DFT results

Calculations on a Cu_Si center in 1T-SiTe2 (P-3m1, no. 164) (substituted fraction x = 1/9) with r²SCAN yield an electronic DOS in a window of about ±0.4 eV centered on the Fermi energy of 0.385 states/eV per atom.

With PBEsol, we obtain for Cu substituting for Pd (site 1 of 7) in Mo3Pd13 (Amm2) (1 in 26) an electronic DOS in a window of about ±0.4 eV centered on the Fermi energy of 0.885 states/eV per atom.

With rev-vdW-DF2, we obtain for beta-Mn-type Mo3Al2C an electronic DOS in a window of about ±0.4 eV centered on the Fermi energy of 0.677 states/eV per atom.

With r²SCAN, we obtain for a Li_Ti center (14-fold site) in Ti (P6/mmm, no. 191) (x_Li = 2.78%) an electronic DOS in a window of about ±0.4 eV centered on the Fermi energy of 1.014 states/eV per atom.

With HSE12s, we obtain for a neutral B vacancy in Ga3BN2P2 (P3m1) (32-atom cell) an electronic DOS in a window of about ±0.4 eV centered on the Fermi energy of 0.091 states/eV per atom.

Calculations on Pd5Au2Ag (Pbam, no. 55) with LDA yield an electronic DOS in a window of about ±0.4 eV centered on the Fermi energy of 1.165 states/eV per atom.

Calculations on Ti3Ni (P63/mmc, no. 194) with PBEsol yield an electronic DOS in a window of about ±0.4 eV centered on the Fermi energy of 1.481 states/eV per atom.

With HSE06, we obtain for Ta4AlS8 (F-43m, no. 216) an electronic DOS in a window of about ±0.4 eV centered on the Fermi energy of 0.378 states/eV per atom.

With MVS, we obtain for Sc6IrAg5 (Cmmm, no. 65) an electronic DOS in a window of about ±0.4 eV centered on the Fermi energy of 0.769 states/eV per atom.

With optB88-vdW, we obtain for a Ca_Mg^{0} center in BaCaMgZn (F-43m, no. 216) (32 atoms/cell) an electronic DOS in a window of about ±0.4 eV centered on the Fermi energy of 0.850 states/eV per atom.

Calculations on a neutral Y interstitial in Y8C4Bi (C2/m) (26-atom cell) with r2SCAN+SOC yield an electronic DOS in a window of about ±0.4 eV centered on the Fermi energy of 0.699 states/eV per atom.

Calculations on ordered AlAs0.5Sb0.5 (Amm2, no. 38) with HSE06 yield an electronic DOS in a window of about ±0.4 eV centered on the Fermi energy of 0.288 states/eV per atom.

Calculations on Y3AgPd2Si2Ge (Amm2, no. 38) with LAK yield an electronic DOS in a window of about ±0.4 eV centered on the Fermi energy of 0.472 states/eV per atom.

With r²SCAN, we obtain for a W_V center in ZrVRh6 (P4/mmm, no. 123) (substituted fraction x = 1/4) an electronic DOS in a window of about ±0.4 eV centered on the Fermi energy of 0.679 states/eV per atom.

Calculations on a Ta_Pt center in FeSi-type PtAl (substituted fraction x = 1/32) with LDA yield an electronic DOS in a window of about ±0.4 eV centered on the Fermi energy of 0.242 states/eV per atom.

Calculations on Sc6InGa (P4/mmm) with MS1 yield an electronic DOS in a window of about ±0.4 eV centered on the Fermi energy of 1.344 states/eV per atom.

With r²SCAN, we obtain for MnP-type WP (Pnma) an electronic DOS in a window of about ±0.4 eV centered on the Fermi energy of 0.425 states/eV per atom.

With PBEsol, we obtain for a V_Pt^{0} center in Ca6RhPt (P-31c, no. 163) (32 atoms/cell) an electronic DOS in a window of about ±0.4 eV centered on the Fermi energy of 0.603 states/eV per atom.

Calculations on TiPt6Ga (P4/mmm) with r2SCAN+SOC yield an electronic DOS in a window of about ±0.4 eV centered on the Fermi energy of 0.466 states/eV per atom.

With r2SCAN+SOC, we obtain for Y8CuSe7 (I4/mmm) an electronic DOS in a window of about ±0.4 eV centered on the Fermi energy of 0.427 states/eV per atom.

Calculations on RuNi4Al5 (P4/m, no. 83) with PBEsol yield an electronic DOS in a window of about ±0.4 eV centered on the Fermi energy of 0.452 states/eV per atom.

With HSE06+D3(BJ), we obtain for Sb3AsTe3 (C2/m, no. 12) an electronic DOS in a window of about ±0.4 eV centered on the Fermi energy of 0.123 states/eV per atom.

Calculations on a V_La^{0} center in LaYGa2 (P4/mmm, no. 123) (32 atoms/cell) with SOGGA11 yield an electronic DOS in a window of about ±0.4 eV centered on the Fermi energy of 0.593 states/eV per atom.

Calculations on NbRu2Al (Fm-3m, no. 225) with LDA+SOC yield an electronic DOS in a window of about ±0.4 eV centered on the Fermi energy of 0.141 states/eV per atom.